Formula  Space group  System  Method  Remark  Result
Sc5IrZn4  P4/mmm, no. 123  Mn dopant on a Sc site (site 1 of 3), substitution level 1/20  PBEsol  -  near-Fermi-level density of states (DOS, window half-width ≈ 0.4 eV) 0.725 states/eV per atom; spin polarization around the Fermi energy -3.37 %; largest single-site spin moment (m_max) 3.559 μB
Fe6B2Si  Immm, no. 71  Mn dopant on a Fe site (10-fold site), substitution level 1/24  HSEsol  -  near-Fermi-level density of states (DOS, window half-width ≈ 0.4 eV) 0.318 states/eV per atom; spin polarization around the Fermi energy -32.67 %; total spin magnetic moment of the cell 64.41 μB; largest single-site spin moment (m_max) 3.447 μB
Fe3PtNi4  I4/mmm, no. 139  neutral Fe vacancy (next to 2 Fe, 8 Ni and 2 Pt), supercell size: 32 atoms  r2SCAN  -  near-Fermi-level density of states (DOS, window half-width ≈ 0.4 eV) 0.571 states/eV per atom; spin polarization around the Fermi energy -51.41 %; total spin magnetic moment of the cell 47.17 μB; largest single-site spin moment (m_max) 3.245 μB
Ba8Pt2Pd3  C2/m, no. 12  neutral Pd vacancy (site 1 of 2), supercell size: 26 atoms  PBEsol  -  near-Fermi-level density of states (DOS, window half-width ≈ 0.4 eV) 0.564 states/eV per atom
YbAgBi  P6_3mc, no. 186  As dopant on a Bi site, substitution level 1/12  MS-PBEl  doubtful  near-Fermi-level density of states (DOS, window half-width ≈ 0.4 eV) 0.104 states/eV per atom
ScHfZr6  Amm2, no. 38  neutral Sc vacancy, supercell size: 32 atoms  r²SCAN+D3(BJ)-ATM+SOC  -  near-Fermi-level density of states (DOS, window half-width ≈ 0.4 eV) 0.970 states/eV per atom
Pd2In3  P-3m1, no. 164  -  r²SCAN+rVV10  doubtful  near-Fermi-level density of states (DOS, window half-width ≈ 0.4 eV) 0.297 states/eV per atom
cubic Laves phase SmRh2  -  Cu dopant on a Rh site, 25% Cu-doped  PBEsol+SOC  -  near-Fermi-level density of states (DOS, window half-width ≈ 0.4 eV) 2.689 states/eV per atom; total spin magnetic moment of the cell 10.65 μB; largest single-site spin moment (m_max) 5.342 μB; largest magnitude of the atomic orbital moment μL 2.004 μB